DFT results

Crystal	Symmetry	Case	Theory	Remark	Result
LaIr	R-3m	-	GGA-PBEsol	-	lowest optical phonon at the zone centre (negative if imaginary) 59.96 cm⁻¹
RbLi2InBr5Cl	P1	at 2 GPa	GGA-PBEsol	-	lowest optical phonon at the zone centre (negative if imaginary) 44.69 cm⁻¹; mean electronic relative permittivity 3.285; long-wavelength refractive index (mean over directions) 1.813
AlB3N4	P-4m2	-	GGA-PBEsol	-	lowest optical phonon at the zone centre (negative if imaginary) 279.2 cm⁻¹; mean lattice thermal conductivity at 300 K 230.8 W/(m K); lattice thermal conductivity across the c axis at 300 K 271.6 W/(m K); lattice thermal conductivity along the c axis at 300 K 149.2 W/(m K); mean lattice thermal conductivity at 300 K with a single isotope of each element 256.5 W/(m K)
AlAsSnSe	P3m1	-	optB88-vdW	-	lowest optical phonon at the zone centre (negative if imaginary) 54.43 cm⁻¹
Ca4Si2Se7S	Pm	-0.8% biaxial strain in the (100) plane	r²SCAN	-	lowest optical phonon at the zone centre (negative if imaginary) 35.78 cm⁻¹; mean electronic relative permittivity 5.407; long-wavelength refractive index (mean over directions) 2.325
ScSbSe	I4/mmm	-	HSE	-	lowest optical phonon at the zone centre (negative if imaginary) -122.0 cm⁻¹
BaMgAu2Al2	P-3m1	-	GGA-PBEsol	-	lowest optical phonon at the zone centre (negative if imaginary) 58.71 cm⁻¹
La4Ti3O12	R-3	+1.5% biaxial strain in the (0001) plane	r²SCAN	-	lowest optical phonon at the zone centre (negative if imaginary) 80.72 cm⁻¹; mean electronic relative permittivity 5.492; long-wavelength refractive index (mean over directions) 2.344; birefringence (extraordinary less ordinary index) -0.171
carbon diselenide (CSe2)	Cmce	at 6 GPa	PET-OMAD-S+D3(BJ) (machine-learned potential)	doubtful: it relaxed to a cell whose proportions differ from the given one's by over 8%	lowest optical phonon at the zone centre (negative if imaginary) 63.08 cm⁻¹
BeHg3S4	I-42m	-0.5% biaxial strain in the (001) plane	r²SCAN	-	lowest optical phonon at the zone centre (negative if imaginary) 26.90 cm⁻¹
CsRb3S2	P-4m2	-	HSE	-	lowest optical phonon at the zone centre (negative if imaginary) 40.84 cm⁻¹
Ta5Pt	C2/m	+1.5% biaxial strain in the (100) plane, other dimensions held	r²SCAN	-	lowest optical phonon at the zone centre (negative if imaginary) 90.39 cm⁻¹